{"formula": "decomposition of surface-bound MoF6 to surface-bound MoF5 and fluorine adatom on Mo(110)", "xc": "harmonic transition-state theory on rev-vdW-DF2", "remark": "this method missed its lab check on barriers; an adsorbed state has a lower form, perhaps behind a barrier; the saddle is mainly another motion than the bond's breaking", "log10 of the rate constant of the forward reaction in s⁻¹ at 200 °C": 6.2, "log10 of the rate constant of the forward reaction in s⁻¹ at 300 °C": 7.4, "log10 of the rate constant of the forward reaction in s⁻¹ at 400 °C": 8.3}
{"formula": "the reaction Mo(CO)6* → Mo(CO)5* + CO* on Si-terminated hexagonal MoSi2(10-11)", "xc": "harmonic transition-state theory on r²SCAN+rVV10//rev-vdW-DF2", "remark": "the same calculation in rev-vdW-DF2 missed its lab check on barriers", "log10 of the rate constant of the forward reaction in s⁻¹ at 200 °C": 2.2, "log10 of the rate constant of the forward reaction in s⁻¹ at 300 °C": 3.8, "log10 of the rate constant of the forward reaction in s⁻¹ at 400 °C": 5.0, "log10 of the reactive uptake coefficient per gas-surface collision at T = 300 °C": -9.0}
{"formula": "H atom transfer from adsorbed CH3CH(CH3)CH3 to the Al-terminated Al3Ti(110) surface, leaving CH3CH(CH2)CH3*", "xc": "harmonic transition-state theory on rev-vdW-DF2", "remark": "this method missed its lab check on barriers", "log10 of the rate constant of the forward reaction in s⁻¹ at 200 °C": -4.2, "log10 of the rate constant of the forward reaction in s⁻¹ at 300 °C": -1.3, "log10 of the rate constant of the forward reaction in s⁻¹ at 400 °C": 0.7, "log10 of the backward rate constant in site⁻¹ s⁻¹ at 300 °C and unit coverages": 3.5, "log10 of the reactive uptake coefficient per gas-surface collision at T = 300 °C": -13.8}
{"formula": "HCN* → CN* + H* on Al/Co-terminated CoAl(110)", "xc": "harmonic transition-state theory on r²SCAN+rVV10//rev-vdW-DF2", "remark": "the same calculation in rev-vdW-DF2 missed its lab check on barriers; the slab's lower magnetic state isn't used", "log10 of the rate constant of the forward reaction in s⁻¹ at 200 °C": 3.9, "log10 of the rate constant of the forward reaction in s⁻¹ at 300 °C": 5.7, "log10 of the rate constant of the forward reaction in s⁻¹ at 400 °C": 6.9, "log10 of the backward rate constant in site⁻¹ s⁻¹ at 300 °C and unit coverages": 3.7, "log10 of the reactive uptake coefficient per gas-surface collision at T = 300 °C": 0.0}
{"formula": "CH3C(C)CHC(C)CH3(a) → CH3C(C)CH(a) + CH3CC(a) on nitrogen-precovered ruthenium (0001) at 3.9 N nm⁻²", "case": "1.02 nm² of surface per periodic cell", "xc": "harmonic transition-state theory on rev-vdW-DF2", "remark": "this method missed its lab check on clean surfaces' barriers; the layer rearranges into a higher form than its reference, and a lower one may exist; the search may have missed a lower arrangement of the layer", "log10 of the rate constant of the forward reaction in s⁻¹ at 200 °C": -1.6, "log10 of the rate constant of the forward reaction in s⁻¹ at 300 °C": 1.1, "log10 of the rate constant of the forward reaction in s⁻¹ at 400 °C": 3.0, "log10 of the backward rate constant in site⁻¹ s⁻¹ at 300 °C and unit coverages": 6.5}
{"formula": "surface step Ti(NH2)F2* + H* → Ti(NH2)F* + HF* on the N/Ti-terminated (100) face of TiN", "xc": "harmonic transition-state theory on optB88-vdW//rev-vdW-DF2", "remark": "the same calculation in rev-vdW-DF2 missed its lab check on barriers; freeing the products takes more than this barrier; a reactant or product has no intact minimum", "log10 k_fwd (s⁻¹ per site, unit coverages) at 200 °C": -5.9, "log10 k_fwd (s⁻¹ per site, unit coverages) at 300 °C": -2.7, "log10 k_fwd (s⁻¹ per site, unit coverages) at 400 °C": -0.4}
{"formula": "bond-breaking step RhCl(CO)2* → Rh(CO)2* + Cl* on chlorine-precovered rhodium (111), 6.0 Cl nm⁻²", "case": "1.01 nm² of surface per periodic cell", "xc": "harmonic transition-state theory on optB88-vdW//rev-vdW-DF2", "remark": "the same calculation in rev-vdW-DF2 missed its lab check on clean surfaces' barriers; an adsorbed state may be short-lived; no saddle, and the path may rise further; may be too fast, as any rise to the separated fragments isn't counted", "log10 of the rate constant of the forward reaction in s⁻¹ at 200 °C": -10.0, "log10 of the rate constant of the forward reaction in s⁻¹ at 300 °C": -6.1, "log10 of the rate constant of the forward reaction in s⁻¹ at 400 °C": -3.3}
{"formula": "the reaction SiOCH3* → CH3O* + Si* on Si-terminated NbSi2(10-12)", "xc": "harmonic transition-state theory on rev-vdW-DF2", "remark": "this method missed its lab check on barriers", "log10 of the rate constant of the forward reaction in s⁻¹ at 200 °C": 2.5, "log10 of the rate constant of the forward reaction in s⁻¹ at 300 °C": 4.1, "log10 of the rate constant of the forward reaction in s⁻¹ at 400 °C": 5.2, "log10 of the backward rate constant in site⁻¹ s⁻¹ at 300 °C and unit coverages": 4.1}
{"formula": "the reaction CH2NH* → CH2N* + H* on Si-terminated TiSi(210) (axes b < c < a)", "xc": "harmonic transition-state theory on RPBE//rev-vdW-DF2", "log10 of the rate constant of the forward reaction in s⁻¹ at 200 °C": 5.9, "log10 of the rate constant of the forward reaction in s⁻¹ at 300 °C": 7.2, "log10 of the rate constant of the forward reaction in s⁻¹ at 400 °C": 8.2, "log10 of the backward rate constant in site⁻¹ s⁻¹ at 300 °C and unit coverages": 3.6, "log10 of the reactive uptake coefficient per gas-surface collision at T = 300 °C": -4.4}
{"formula": "SiCl2CH2CHCH2* -> SiClCH2CHCH2* + Cl* on PtSi(011) with Si termination, in the b < a < c setting", "xc": "harmonic transition-state theory on RPBE//rev-vdW-DF2", "log10 of the rate constant of the forward reaction in s⁻¹ at 200 °C": 12.4, "log10 of the rate constant of the forward reaction in s⁻¹ at 300 °C": 12.5, "log10 of the rate constant of the forward reaction in s⁻¹ at 400 °C": 12.5, "log10 of the backward rate constant in site⁻¹ s⁻¹ at 300 °C and unit coverages": 6.9}
{"formula": "SiCl2(CH3)2* dissociation into SiCl2CH3* and CH3* on Ir(111)", "xc": "harmonic transition-state theory on rev-vdW-DF2", "remark": "this method missed its lab check on barriers; a lower path, on which other bonds change too, may exist; further bonds break past the saddle", "log10 of the rate constant of the forward reaction in s⁻¹ at 200 °C": 0.4, "log10 of the rate constant of the forward reaction in s⁻¹ at 300 °C": 2.3, "log10 of the rate constant of the forward reaction in s⁻¹ at 400 °C": 3.7, "log10 of the backward rate constant in site⁻¹ s⁻¹ at 300 °C and unit coverages": -7.0, "log10 of the reactive uptake coefficient per gas-surface collision at T = 300 °C": -9.2}
{"formula": "reaction TiF4* + H* → TiF3* + HF* on Si-terminated C54-TiSi2(111)", "xc": "harmonic transition-state theory on rev-vdW-DF2", "remark": "this method missed its lab check on barriers; the saddle is only one stage's, and another may be higher; DFT didn't follow the whole path", "log10 k_fwd (s⁻¹ per site, unit coverages) at 200 °C": -2.7, "log10 k_fwd (s⁻¹ per site, unit coverages) at 300 °C": -0.1, "log10 k_fwd (s⁻¹ per site, unit coverages) at 400 °C": 1.8, "log10 of the backward rate constant in site⁻¹ s⁻¹ at 300 °C and unit coverages": 8.0}
{"formula": "reaction TaH3Cp2* → TaH2Cp2* + H* on Si-terminated TaSi2(10-12)", "xc": "harmonic transition-state theory on optB88-vdW//rev-vdW-DF2", "remark": "the same calculation in rev-vdW-DF2 missed its lab check on barriers; it probably has a faster way to split", "log10 of the rate constant of the forward reaction in s⁻¹ at 200 °C": 9.9, "log10 of the rate constant of the forward reaction in s⁻¹ at 300 °C": 10.4, "log10 of the rate constant of the forward reaction in s⁻¹ at 400 °C": 10.7, "log10 of the backward rate constant in site⁻¹ s⁻¹ at 300 °C and unit coverages": 2.9, "log10 of the reactive uptake coefficient per gas-surface collision at T = 300 °C": 0.0}
{"formula": "SiH3SiH2(a) → SiH3(a) + SiH2(a) at the Si-terminated Mo3Si(110) surface", "xc": "harmonic transition-state theory on optB88-vdW//rev-vdW-DF2", "remark": "the same calculation in rev-vdW-DF2 missed its lab check on barriers; an adsorbate has partly split", "log10 of the rate constant of the forward reaction in s⁻¹ at 200 °C": 8.8, "log10 of the rate constant of the forward reaction in s⁻¹ at 300 °C": 9.6, "log10 of the rate constant of the forward reaction in s⁻¹ at 400 °C": 10.1}
{"formula": "the reaction SiCl2N(CH3)2* → N(CH3)2* + SiCl2* on Si-terminated MnP-type RhSi(011) (axes b < a < c)", "xc": "harmonic transition-state theory on RPBE//rev-vdW-DF2", "log10 of the rate constant of the forward reaction in s⁻¹ at 200 °C": 9.4, "log10 of the rate constant of the forward reaction in s⁻¹ at 300 °C": 10.1, "log10 of the rate constant of the forward reaction in s⁻¹ at 400 °C": 10.5, "log10 of the backward rate constant in site⁻¹ s⁻¹ at 300 °C and unit coverages": 7.3}
{"formula": "Cl atom transfer from adsorbed SiH2Cl2 to the Si-terminated CoSi2(111) surface, leaving SiH2Cl*", "xc": "harmonic transition-state theory on RPBE//rev-vdW-DF2", "remark": "the reactant is unbound in this method, so this means little", "log10 of the rate constant of the forward reaction in s⁻¹ at 200 °C": 1.5, "log10 of the rate constant of the forward reaction in s⁻¹ at 300 °C": 3.3, "log10 of the rate constant of the forward reaction in s⁻¹ at 400 °C": 4.6}